| Compound | Symmetry | System | Functional | Remark | Result |
|---|---|---|---|---|---|
| rhombohedral LaAlO3 | - | defect pair of a Hf substitutional on Al and a Mg substitutional on Al, defect charge of 0 | r2SCAN meta-GGA | - | Bader charge of La (mean over 3 atoms 4.6 Å from the defect's centre) 2.14 e |
| tantalum nitride (Ta2N) | P-31m | vacancy-assisted La migration, Ta-site substitutional–vacancy pair, vacancy also on the Ta site | r2SCAN meta-GGA | - | Bader charge of La (at the transition state) 1.13 e; magnetic moment of La (at the transition state) 0 μB; relaxation volume (at the transition state) 9.8 Å³; shortest La-N distance (at the transition state) 2.37 Å; shortest La-Ta distance (at the transition state) 2.98 Å |
| IrAl | Pm-3m | La on Ir's site | r2SCAN meta-GGA | - | Bader charge of La 0.90 e; magnetic moment of La 0 μB; relaxation volume 21.4 Å³; shortest La-Al distance 2.80 Å; shortest La-Ir distance 2.99 Å |
| RuAl intermetallic | Pm-3m | vacancy-assisted La migration, Al-site substitutional–vacancy pair, vacancy also on the Al site | r2SCAN meta-GGA | a structure wasn't relaxed in its final electronic state; in the lowest pair an atom of Ru has filled the Al vacancy and left its own site empty | Bader charge of La (in the lowest state) 0.84 e; magnetic moment of La (in the lowest state) 0 μB; relaxation volume (in the lowest state) 10.7 Å³; shortest La-Ru distance (in the lowest state) 2.53 Å; shortest La-Al distance (in the lowest state) 2.96 Å |